Computed values

polar orthorhombic ZrO$_2$ (space group Pca2_1) with 6.25% of the cations replaced by Y and 3.12% by W, no applied stress, Zr$_{29}$Y$_2$WO$_{64}$ quasirandom supercell (one configuration), homogeneous reversal via polar-spacer layer interchange by PBEsol (remark: the same calculation in r2SCAN+rVV10 missed its lab check; real films switch at far lower fields) => intrinsic coercive field from the path's steepest slope (forward) 8.5 MV/cm, intrinsic coercive field from the path's steepest slope (backward) 8.3 MV/cm
CH$_4$* → CH$_3$* + H* step on CoSi$_2$(111) with Si termination and 5.4 CH$_3$ per nm² preadsorbed, simulation cell of 1.12 nm² in the surface plane by r²SCAN+rVV10//rev-vdW-DF2 (remark: the same calculation in rev-vdW-DF2 missed its lab check on clean surfaces' barriers; the surface itself rearranges) => activation barrier from the adsorbed reactant 1.31 eV, energy of the transition state relative to the gas-phase reactant 1.15 eV, energy of the transition state less that on the clean surface, both relative to the gas 0.14 eV
2H-MoSe$_2$ (space group P6$_3$/mmc, hexagonal), substitutional Fe impurity at the Mo site by r²SCAN+rVV10 with HSE06 band edges (remark: less sure for a partly filled d or f shell; a charge may not be stable; this method missed its lab check) => transition level above valence band (-1/-2) 1.14 eV, transition level below conduction band (-1/-2) 0.25 eV
O$_2$ interstitial in amorphous Ga$_2$O$_3$, mean over sites beside voids by DD-PBE0 + transition-state theory with r²SCAN prefactors (remark: a learned potential made the glass; not checked against measurements; only 4 of 8 sites gave a value; it may sooner change its charge at most sites; a lower hop is often missed; one hop doesn't show how mobile it is) => log10 of the lowest-barrier hop's rate per second (charge 0, O2 moves to another place, at 100 °C) -26.5, log10 of the lowest-barrier hop's rate per second (charge 0, O2 moves to another place, at 250 °C) -15.4, log10 of the lowest-barrier hop's rate per second (charge 0, O2 moves to another place, at 400 °C) -9.3
rearranged form of bare monoclinic HfO2(001), then modified (O replaced by S: 0.9 per nm²), recoil ejection of S from the surface, kick along the outward normal to the S atom, which has 3 S-Hf bonds to the surface and is outermost, 1.06 nm² cell at 0 K, one trajectory after a recoil of 8.566 eV by r²SCAN molecular dynamics => force pulling the S back (at 93.75 fs) 0.38 eV/Å
formation of CH$_2$CH$_2$I* and H* from CH$_3$CH$_2$I* on the Rh(111) slab with EtCp preadsorbed at a surface density of 1.9 nm⁻², simulation cell of 1.57 nm² in the surface plane by RPBE//rev-vdW-DF2 (remark: the barrier may be too high, as the path starts above the reactants' lowest state; only an estimate, as no saddle converged; a reactant or product has no intact minimum; the clean surface's cell may differ in width; further bonds break past the saddle) => energy of the transition state less that on the clean surface, both relative to the gas 1.54 eV
gas-phase reaction RuOF$_4$ + (CH$_3$)$_3$CNH$_2$ → RuO((CH$_3$)$_3$CNH)F$_3$ + HF by ωB97X-D3(BJ) => activation entropy at 298 K and 1 bar (from separated reactants, singlet path) -182.1 J/(mol K), zero-point contribution to the activation enthalpy (from separated reactants, singlet path) -4.4 kJ/mol
buckled-dimer Si$_{0.5}$Ge$_{0.5}$(100)p(2×2) surface without adsorbates, C atom (bonded to H and 2 O) of intact adsorbed HCOOH, adsorbed at a surface density of 0.82 × 10¹⁴ per cm² by r²SCAN ΔSCF on r²SCAN+rVV10 geometries (remark: one random arrangement of the alloy; less sure, as electrons probably drifted into a level that the hole pulls down) => core-level C 1s binding energy (from the vacuum level of the adsorbate-free surface, calibrated to one measured line) 293.22 eV
alpha-quartz SiO2 (space group P3221), S on O's site next to Sn on Si's site, in its lowest form at each charge by r2SCAN (remark: the supercell may bias an open shell's anisotropy; not checked against measurements) => slope of the formation energy with tensile biaxial strain in the (001) plane (charge +1, Fermi level at the valence band top) -98 meV/%, slope of the formation energy with tensile strain under uniaxial stress along [100] (charge +1, Fermi level at the valence band top, minimum over orientations) -86 meV/%, slope of the formation energy with tensile strain under uniaxial stress along [100] (charge +1, Fermi level at the valence band top, maximum over orientations) 22 meV/%
NH-terminated TiN(111) (1 ML of NH on the sites of the next N layer), N atom (in F2HN, which has no bond to the surface; bonded to H and 2 F; donating an H bond to N) of reacted NF3 (split into F2HN (with H from the slab, with no bond to the surface) and F (on Ti)), adsorbed at a surface density of 1.08 × 10¹⁴ per cm² by RPBE ΔSCF on r²SCAN+rVV10 geometries (remark: not checked against measurements; an idealized termination; other products may be lower; a charge-transfer final state, so the main line may lie higher) => core-level N 1s binding-energy shift (relative to N bonded to 3 F in gaseous NF3, after adding the adsorbate-free surface's work function) -9.27 eV
wurtzite GaN (space group P63mc), Mg on Ga's site next to a vacancy of N, net spin 1 μB at charge +1 and 0 μB at charge 0 by DD-r²SCAN (remark: one charge is never the lowest (negative U); such values missed their lab check) => relaxation energy (charge +1, from the geometry of charge 0) 0.88 eV, Huang Rhys factor (charge +1, from the geometry of charge 0) 36, effective phonon energy (charge +1, along the +1/0 configuration coordinate) 22 meV, relaxation energy (charge 0, from the geometry of charge +1) 0.98 eV, Huang Rhys factor (charge 0, from the geometry of charge +1) 36, effective phonon energy (charge 0, along the +1/0 configuration coordinate) 25 meV
monoclinic ZrO$_2$ (space group P2$_1$/c, monoclinic), substitutional F impurity at the O site next to a substitutional La impurity at the Zr site, charge 0, on the O site with 3 Zr at 2.05 to 2.16 Å, atom: Zr with 6 O at 2.06 to 2.18 Å and 1 F at 2.19 Å, 2.2 Å from the defect by HSE06 ΔSCF on r²SCAN geometries (remark: such values missed their lab check, which had only other elements) => core-level Zr 3d binding-energy shift (relative to the perfect crystal) 0.32 eV